## H/Si(100)-(2×1) (1 ML, one H per dimer atom), surface Si atom (bonded to H and 2 Si, and to O of the adsorbate; level with the adsorbate-free surface's top heavy atom) beside reacted MoO2Cl2 (split into Cl2HMoO (with H from the slab, on Si) and O (on Si)), coverage 0.85 per nm²
r²SCAN ΔSCF on r²SCAN+rVV10 geometries results
remark: its lab check passed, but had no case like this; other products may be lower
core-level Si 2p3/2 binding energy (from the vacuum level of the adsorbate-free surface, calibrated to one measured line): 104.93 eV
core-level Si 2p3/2 binding-energy shift (relative to the substrate's own line): 1.08 eV
initial-state part of the Si 2p3/2 shift (relative to the substrate's own line): 0.43 eV
final-state (screening) part of the Si 2p3/2 shift (relative to the substrate's own line): 0.65 eV

## (101) surface of α-cristobalite SiO2 with a single-silanol density of 4.9 nm⁻², surface Si atom (bonded to 3 O, and to S of the adsorbate; 1.8 Å below the adsorbate-free surface's top heavy atom) beside the adsorbed product of the step OH* + EtSH → SEt* + H2O, coverage 0.61 per nm²
r²SCAN ΔSCF on r²SCAN+rVV10 geometries results
remark: its lab check passed, but had no case like this; the product may have lower forms
core-level Si 2p3/2 binding energy (from the vacuum level of the adsorbate-free surface, calibrated to one measured line): 108.35 eV
core-level Si 2p3/2 binding-energy shift (relative to the substrate's own line): -0.29 eV
initial-state part of the Si 2p3/2 shift (relative to the substrate's own line): 0.10 eV
final-state (screening) part of the Si 2p3/2 shift (relative to the substrate's own line): -0.39 eV

## bare CoSi2(111), ending in a Si-Co-Si trilayer, surface Si atom (bonded to 3 Co and 2 Si, and to O of the adsorbate; level with the adsorbate-free surface's top heavy atom) beside intact adsorbed N2O, coverage 0.91 per nm²
RPBE ΔSCF on r²SCAN+rVV10 geometries results
remark: its lab check passed, but had no case like this; at best metastable, as a reacted form is lower
core-level Si 2p3/2 binding energy (from the Fermi level, calibrated to one measured line): 99.58 eV
core-level Si 2p3/2 binding-energy shift (relative to the substrate's own line): 0.08 eV

## clean NiSi(010) surface (indexed in Pnma with b as the shortest axis), Si atom (in C2H6ClSi; bonded to 2 C and Cl, and to Si of the surface) of reacted SiMe2Cl2 (split into C2H6ClSi (on Ni and Si) and Cl (on Si)), coverage 0.89 per nm²
r²SCAN ΔSCF on r²SCAN+rVV10 geometries results
remark: its lab check passed, but had no case like this; the thin slab distorts; the surface is metastable, as it has a lower form; other products may be lower
core-level Si 2p3/2 binding energy (from the Fermi level, calibrated to one measured line): 100.62 eV
core-level Si 2p3/2 binding-energy shift (relative to the substrate's own line): 1.05 eV
initial-state part of the Si 2p3/2 shift (relative to the substrate's own line): -0.01 eV
final-state (screening) part of the Si 2p3/2 shift (relative to the substrate's own line): 1.06 eV

## bare β-Si3N4 (0001) surface, Si atom (bonded to 3 C and Cl) of intact adsorbed SiMe3Cl, coverage 0.67 per nm²
PBEsol ΔSCF on r²SCAN+rVV10 geometries results
remark: its lab check passed, but had no case like this; the surface is metastable, as it has a lower form; at best metastable, as a reacted form is lower
core-level Si 2p3/2 binding energy (from the vacuum level of the adsorbate-free surface, calibrated to one measured line): 107.44 eV
core-level Si 2p3/2 binding-energy shift (relative to the substrate's own line): 0.71 eV